First-principles data

Task: estimate the rev-vdW-DF2 result for a neutral vacancy on the Si sublattice (VSi) (site 5 of 5) in ordered Sn0.375Si0.625 (Pm, #6) (Sn-rich case, periodic cell with 32 atoms) (remark: doubtful: it includes the strain energy of another functional's geometry).
Answer: formation energy 2.21 eV

Q: What does DFT (PBEsol) give for a thin film exposing the (100) face of Ta6Ru5Rh (approximately 12 Å in thickness, {110}-oriented in the parent tetragonal frame, manganese in place of the outermost ruthenium)?
A: The work function is 4.48 eV.

Q: What does DFT (r2SCAN) give for Sr2InGa3S8 (P222, #16)?
A: The mean electron effective mass is 0.59 electron masses.

Task: estimate the HSE06+D3 result for GaSF (Pnnm).
Answer: calculated widest gap near the Fermi level 4.615 eV and calculated gap between filled and empty levels 4.615 eV

Task: estimate the OFR2 result for Zn substituting for Pt (site 2 of 3) in Pt3Al (P4/mbm) (1 in 24).
Answer: density of states within about 0.4 eV of the Fermi level 0.458 states/eV per atom

Task: estimate the TASK result for a 2D form of Pd2Se3 (Cmcm, #63) (1-layer slab).
Answer: ionization potential 4.83 eV

Q: What does DFT-LDA give for a neutral In-on-Cr antisite (InCr) in CrPd6In (P4/mmm, #123) (32-atom cell, μi = μi(pure element)) (remark: doubtful: it includes the strain energy of another functional's geometry)?
A: The formation energy is -1.66 eV.

Task: estimate the SevenNet-0+D3(BJ) (machine-learned potential) result for Bi2SnO5 (Cmc21, #36).
Answer: volume 15.7 Å³ per atom

Q: What does DFT (r2SCAN) give for TiV2Ir(110) (Ama2, #40) (slab thickness = 9.8 Å)?
A: The density of states within about 0.2 eV of the Fermi level is 1.051 states/eV per atom.

Q: What does DFT (r2SCAN) give for C15b Laves phase MgCu4Sn?
A: The lattice constant a is 6.990 Å.
Experiment gives it a = 7.044 Å (cubic, ordered Cu2Mg (C15) type, X-ray diffraction).

Task: estimate the DFT (PBEsol) result for Mg2Hf2Pt3 (R3m, #160).
Answer: density of states within about 0.4 eV of the Fermi level 0.386 states/eV per atom

Q: What does mBEEF give for a neutral Ir vacancy (next to 12 Ir) in Ir7Rh (Fm-3m) (32-atom cell, Rh-rich) (remark: doubtful: it includes the strain energy of another functional's geometry)?
A: The formation energy is 2.29 eV.

Q: What does DFT (r2SCAN) give for a neutral vacancy on the As sublattice (VAs) in zircon-type ScAsO4 (I41/amd, #141) (36-atom cell, μi = μi(pure element))?
A: The formation energy is 8.84 eV.

Q: What does hybrid DFT (HSE06) give for a Co substitutional on Ti (CoTi) in TiIrSi (Pnma, #62) (1 of 8 replaced)?
A: The spin polarisation near the Fermi level is 2.26 %, the net spin moment of the cell is 1.091 μB and the largest spin moment on one atom is 1.967 μB.

Q: What does DFT (r2SCAN) give for Ti2Te (I4/mmm, #139)?
A: The lattice constant a is 3.536 Å and the lattice constant c is 8.753 Å.

Task: estimate the DFT (r2SCAN) result for a neutral Ni-on-vanadium antisite (Ni_V) in V6PtNi (Pm-3, #200) (32-atom cell, μi = μi(pure element)).
Answer: formation energy 0.33 eV

Q: What does DFT (PBEsol) give for a Cu substitutional on Be (CuBe) in BeZn2S3 (Imm2, #44) (1 of 5 replaced) (remark: doubtful)?
A: The net spin moment of the cell is 0.334 μB and the largest spin moment on one atom is 0.119 μB.

Q: What does DFT (r2SCAN) give for SrMgGa4 (P6/mmm, #191)?
A: The formation energy is -0.36 eV per atom.

Task: estimate the DFT (r2SCAN) result for Hf2Zr2WC5 (R3m, #160).
Answer: lattice constant a 3.254 Å and lattice constant c 39.91 Å

Q: What does optB86b-vdW give for IrB(11-20) (P-6m2, #187) (slab thickness = 10.6 Å)?
A: The density of states within about 0.2 eV of the Fermi level is 0.470 states/eV per atom.

Q: What does DFT (r2SCAN) give for VCoGe (F-43m, #216)?
A: The calculated widest gap near the Fermi level is 0.929 eV and the calculated gap between filled and empty levels is 0.929 eV.

Task: estimate the WC result for Ag2SiTe3(010) (P21/c, #14) (slab thickness = 3.6 Å).
Answer: ionization potential 5.28 eV

Q: What does DFT (r2SCAN) give for the (11-20) surface of SrMgAg2Zn2 (P-3m1) (6.8 Å film) (remark: doubtful)?
A: The density of states within about 0.2 eV of the Fermi level is 0.572 states/eV per atom.

Task: estimate the MACE-MPA-0 (machine-learned potential) result for TiCrMnAl (F-43m, #216).
Answer: shear modulus (Hill average) 84.36 GPa, Young's modulus (Hill average) 206.6 GPa, elastic constant C11 222.7 GPa, elastic constant C12 76.10 GPa, elastic constant C44 92.68 GPa and Poisson's ratio (Hill average) 0.224